Computed values

Formula & Symmetry & Case & Method & Result \\
\hline
SrNiSnGe2 & I4mm & - & BEEF-vdW & mean density of states in a window of roughly ±0.2 eV centred on E$_F$ 0.425 states/eV per atom \\
Nb$_2$GaP (niobium gallium phosphide) & No. 166 & in the unit cell of Zr$_2$GaP & PBEsol & mean density of states in a window of roughly ±0.2 eV centred on E$_F$ 0.675 states/eV per atom; average Fermi velocity 3.681 10⁵ m/s; Drude ħω_p (rms average over x, y and z) 4.129 eV; basal-plane Drude plasma energy ħω_p 4.078 eV; ħω_p,c 4.229 eV; directionally averaged resistivity–mean free path product 11.74 10⁻¹⁶ Ω m² \\
TaIrAl intermetallic & No. 107 & - & PBEsol & mean density of states in a window of roughly ±0.2 eV centred on E$_F$ 0.601 states/eV per atom; average Fermi velocity 4.149 10⁵ m/s; polycrystalline shear modulus in the Voigt-Reuss-Hill approximation 116.6 GPa; VRH-averaged elastic modulus E 298.0 GPa; second-order elastic constant C$_{11}$ 419.4 GPa; second-order elastic constant C$_{12}$ 103.9 GPa \\
BaLaMg$_2$ intermetallic & No. 123 & - & PBEsol & mean density of states in a window of roughly ±0.2 eV centred on E$_F$ 1.074 states/eV per atom; average Fermi velocity 2.877 10⁵ m/s; polycrystalline shear modulus in the Voigt-Reuss-Hill approximation 14.88 GPa; VRH-averaged elastic modulus E 37.47 GPa; second-order elastic constant C$_{11}$ 57.97 GPa; second-order elastic constant C$_{12}$ -0.36 GPa \\
fluorite-type lutetium dihydride & - & +4.5% shear, axes [001] and [110] & AM05 & mean density of states in a window of roughly ±0.2 eV centred on E$_F$ 0.192 states/eV per atom; average Fermi velocity 7.212 10⁵ m/s; E$_{strain}$ 5.024 meV/atom; σ$_{shear}$ 3.512 GPa \\
Mg$_2$PdH$_4$ (magnesium palladium hydride) & No. 139 & - & HSE06 & mean density of states in a window of roughly ±0.2 eV centred on E$_F$ 0.087 states/eV per atom \\
Y$_4$AsP$_2$Se & No. 10 & under biaxial strain of -1.5% in the (001) plane & HSE06 & mean density of states in a window of roughly ±0.2 eV centred on E$_F$ 0.194 states/eV per atom; E$_{strain}$ 5.653 meV/atom; average in-plane stress (tensile positive) -2.602 GPa \\
Ti$_2$Ni intermetallic & No. 140 & - & HSE06 & mean density of states in a window of roughly ±0.2 eV centred on E$_F$ 0.705 states/eV per atom \\
ZrAlN2 & I41/amd & - & r²SCAN & mean density of states in a window of roughly ±0.2 eV centred on E$_F$ 0.225 states/eV per atom \\
HfFeIrIn intermetallic & No. 216 & - & r²SCAN & mean density of states in a window of roughly ±0.2 eV centred on E$_F$ 0.170 states/eV per atom; average Fermi velocity 2.096 10⁵ m/s \\
Ta2MoN3 & R32 & +1% uniaxial strain along [0001] & HSE06 & mean density of states in a window of roughly ±0.2 eV centred on E$_F$ 0.326 states/eV per atom; E$_{strain}$ 2.443 meV/atom; tension-positive uniaxial stress 7.200 GPa \\
La$_4$P$_3$Se & No. 139 & - & PBEsol & mean density of states in a window of roughly ±0.2 eV centred on E$_F$ 0.261 states/eV per atom; polycrystalline shear modulus in the Voigt-Reuss-Hill approximation 46.19 GPa; VRH-averaged elastic modulus E 116.1 GPa; second-order elastic constant C$_{11}$ 189.9 GPa; second-order elastic constant C$_{12}$ 24.55 GPa; second-order elastic constant C$_{13}$ 24.74 GPa \\
VGaCo$_2$ intermetallic & No. 123 & - & r2SCAN+SOC & mean density of states in a window of roughly ±0.2 eV centred on E$_F$ 0.605 states/eV per atom; largest local magnetic moment (spin contribution) 0.972 μ_B; largest absolute orbital contribution to an atom's magnetic moment 0.015 μ_B \\
PdMn$_8$ intermetallic & No. 139 & - & PBEsol & mean density of states in a window of roughly ±0.2 eV centred on E$_F$ 1.270 states/eV per atom; polycrystalline shear modulus in the Voigt-Reuss-Hill approximation 140.4 GPa; VRH-averaged elastic modulus E 361.6 GPa; second-order elastic constant C$_{11}$ 491.9 GPa; second-order elastic constant C$_{12}$ 128.3 GPa; second-order elastic constant C$_{13}$ 226.4 GPa \\
Hf$_2$Zr$_2$CN$_3$ & No. 47 & - & PBEsol & mean density of states in a window of roughly ±0.2 eV centred on E$_F$ 0.298 states/eV per atom; polycrystalline shear modulus in the Voigt-Reuss-Hill approximation 176.9 GPa; VRH-averaged elastic modulus E 436.0 GPa; Poisson's ratio from the Hill-averaged bulk and shear moduli 0.232; longitudinal wave velocity of the polycrystalline aggregate 6.969 km/s; transverse elastic wave velocity in the polycrystal 4.117 km/s \\
Sr$_2$CuAuO$_4$ (strontium copper gold oxide) & No. 123 & - & LAK & mean density of states in a window of roughly ±0.2 eV centred on E$_F$ 0.546 states/eV per atom; spin polarization near E$_F$ -60.29 %; largest local magnetic moment (spin contribution) 0.100 μ_B \\
Ta$_2$NbAsP$_2$ & No. 38 & uniaxially strained by -3% along [001], zero transverse strain & LDA & mean density of states in a window of roughly ±0.2 eV centred on E$_F$ 0.158 states/eV per atom; E$_{strain}$ 13.96 meV/atom; tension-positive uniaxial stress -9.560 GPa \\
Ti2VNi & P4/mmm & - & r²SCAN & mean density of states in a window of roughly ±0.2 eV centred on E$_F$ 1.085 states/eV per atom; average Fermi velocity 3.159 10⁵ m/s \\
AuFe$_2$Zn intermetallic & No. 123 & - & r2SCAN+SOC & mean density of states in a window of roughly ±0.2 eV centred on E$_F$ 0.581 states/eV per atom; largest local magnetic moment (spin contribution) 2.975 μ_B; largest absolute orbital contribution to an atom's magnetic moment 0.052 μ_B \\
ZrPd$_2$Ga intermetallic & No. 225 & - & WC & mean density of states in a window of roughly ±0.2 eV centred on E$_F$ 0.675 states/eV per atom; average Fermi velocity 3.865 10⁵ m/s \\
Sc3NiCu2 & P4/mmm & on the lattice of Sc3NiZn2 & SCAN & mean density of states in a window of roughly ±0.2 eV centred on E$_F$ 0.697 states/eV per atom \\
Ti$_2$PdNi$_3$Al$_2$ intermetallic & No. 115 & +4.5% shear, axes [001] and [100] & SCAN+rVV10 & mean density of states in a window of roughly ±0.2 eV centred on E$_F$ 0.690 states/eV per atom; E$_{strain}$ 4.626 meV/atom; σ$_{shear}$ 3.268 GPa \\
V$_2$Cr$_3$ intermetallic & No. 139 & under biaxial strain of -1% in the (110) plane & r²SCAN & mean density of states in a window of roughly ±0.2 eV centred on E$_F$ 0.630 states/eV per atom; E$_{strain}$ 2.467 meV/atom; average in-plane stress (tensile positive) -3.343 GPa \\
Ni$_3$InSn$_2$ intermetallic & No. 191 & - & LDA & mean density of states in a window of roughly ±0.2 eV centred on E$_F$ 0.374 states/eV per atom \\
HfPt$_2$Cu intermetallic & No. 139 & - & HSE06 & mean density of states in a window of roughly ±0.2 eV centred on E$_F$ 0.298 states/eV per atom; average Fermi velocity 7.077 10⁵ m/s; polycrystalline shear modulus in the Voigt-Reuss-Hill approximation 85.68 GPa; VRH-averaged elastic modulus E 226.3 GPa; second-order elastic constant C$_{11}$ 268.7 GPa; second-order elastic constant C$_{12}$ 177.6 GPa \\
MgTiPtCu & F-43m & - & PBEsol & mean density of states in a window of roughly ±0.2 eV centred on E$_F$ 0.798 states/eV per atom; average Fermi velocity 3.114 10⁵ m/s; polycrystalline shear modulus in the Voigt-Reuss-Hill approximation 51.46 GPa; VRH-averaged elastic modulus E 137.9 GPa; second-order elastic constant C$_{11}$ 175.7 GPa; second-order elastic constant C$_{12}$ 128.2 GPa \\
MgIr$_2$Ga intermetallic & No. 123 & - & HSE06 & mean density of states in a window of roughly ±0.2 eV centred on E$_F$ 0.206 states/eV per atom; average Fermi velocity 11.25 10⁵ m/s \\
CoRuF$_6$ (cobalt ruthenium fluoride) & No. 148 & pressure: 3 GPa & SCAN+rVV10 & mean density of states in a window of roughly ±0.2 eV centred on E$_F$ 0.808 states/eV per atom; spin polarization near E$_F$ -100 %; largest local magnetic moment (spin contribution) 2.823 μ_B \\
Ca2CuAl7 & P4mm & - & SG4 & mean density of states in a window of roughly ±0.2 eV centred on E$_F$ 0.256 states/eV per atom \\
MgZr2C & R-3m & on the lattice of MgTi2C & LDA (VWN) & mean density of states in a window of roughly ±0.2 eV centred on E$_F$ 0.372 states/eV per atom; average Fermi velocity 3.384 10⁵ m/s \\
MgSc$_2$Rh intermetallic & No. 99 & pressure: 6 GPa & HISS & mean density of states in a window of roughly ±0.2 eV centred on E$_F$ 0.296 states/eV per atom; spin polarization near E$_F$ 66.32 %; largest local magnetic moment (spin contribution) 0.605 μ_B \\
YCu$_3$P (yttrium copper phosphide) & No. 107 & in the unit cell of YRh$_3$P & PBEsol & mean density of states in a window of roughly ±0.2 eV centred on E$_F$ 0.391 states/eV per atom; Drude ħω_p (rms average over x, y and z) 4.847 eV; basal-plane Drude plasma energy ħω_p 4.343 eV; ħω_p,c 5.723 eV; directionally averaged resistivity–mean free path product 13.31 10⁻¹⁶ Ω m²; product of resistivity and electron mean free path in the ab plane 15.47 10⁻¹⁶ Ω m² \\